First-principles data

- monoclinic Br2 O2 Pb4 S1 [C2/m], 2D slab, 1 layer: r2SCAN+rVV10 calculated band gap 2.08 eV
- tetragonal Hf1 P3 Y2 (001) surface [I4/mmm], 16.3 Å film: HSE03 calculated band gap 0.00 eV
- tetragonal Co4 In1 Mn2 Zn1 [P4/mmm]: r2SCAN calculated band gap 0.00 eV
- monoclinic Ba1 Pd2 Sb1 Sn1 (010) surface [P2₁/m], 9.3 Å film: HSE06 calculated band gap 0.00 eV
- cubic Mn1 Ru2 Sb1 [Fm3̄m]: LDA calculated band gap 0.00 eV
- monoclinic Mo2 V1 [C2/m]: PBEsol calculated band gap 0.00 eV
- Au2In [I4/mcm], (101) surface, 13.6 Å film: r2SCAN calculated band gap 0.00 eV
- tetragonal Ca1 Cu4 Zn4 (101) surface [I4/m], 3.8 Å film: LDA calculated band gap 0.00 eV
- monoclinic Cd1 Hg1 Se5 Zn3 [Cm]: r2SCAN50 calculated band gap 3.55 eV
- Ta1 V5 W6, thin (001)-oriented layer, about 13 Å thick ({110} on the underlying cubic axes), with Hf for the outermost V: HISS calculated band gap 0.00 eV
- orthorhombic Gd1 O4 Sr2 (100) surface [Pbam], 15.3 Å film: r2SCAN calculated band gap 0.00 eV
- Ta2BSe2 [R-3m], sheet, 3 layers: rev-vdW-DF2 calculated band gap 0.00 eV
- tetragonal Pd3 Pt5 (110) surface [P4/mmm], 9.8 Å film: r2SCAN+rVV10 calculated band gap 0.00 eV
- YPt4Ge, (001) film, about 14 Å thick (on the ordered crystal's own axes), with Sc for the outermost Y: HISS calculated band gap 0.00 eV
- rhombohedral La2 Mg3 Zn3 (112̄0) surface [R3m], 5.0 Å film: HSE06 calculated band gap 0.00 eV
- orthorhombic Hg1 S3 Se2 Zn4 (100) surface [Imm2], 7.9 Å film: HSE06 calculated band gap 2.43 eV
- Pb3CdSSe3 [Imm2], sheet, 2 layers: r2SCAN+rVV10 calculated band gap 1.07 eV
- Zr4NiGa [I422], (100) surface, 13.3 Å film: HSE06 calculated band gap 0.00 eV
- DyTiGe, (001) film, about 8 Å thick, with Sc for the outermost Dy: HSE06 calculated band gap 0.00 eV
- NiO2F [C2221], (110) surface, 11.9 Å film: HSE06 (remark: doubtful: the cells may be in different spin or electronic states, so their differences needn't come from the stated change) calculated band gap 0.39 eV
- Sc4PS4 [I4/m], (110) surface, 11.5 Å film: PBEsol calculated band gap 0.00 eV
- monoclinic B4 Fe1 Mn3 [Pm]: HSE06 calculated band gap 0.00 eV
- tetragonal Cu4 Ga4 Sr1 [I4/m]: HSE06 calculated band gap 0.00 eV
- tetragonal Ga5 Mn2 (100) surface [P4/mbm], 8.7 Å film: LDA calculated band gap 0.00 eV